r²SCAN on HSE06 geometries gives a Be<sub>Al</sub> center in Al1 N1 (charge 0, spin 1/2, about C3v symmetry, nucleus: Al with 4 N at 1.87 to 1.90 Å, 1.89 Å from the atom with the most spin, mean of 3 alike) (remark: the isotropic part lacks core polarization) an a<sub>iso</sub>(²⁷Al) of -27.2 MHz and an axial part b of the aluminum-27 hyperfine interaction (A∥ = A<sub>iso</sub> + 2b) of 0.77 MHz.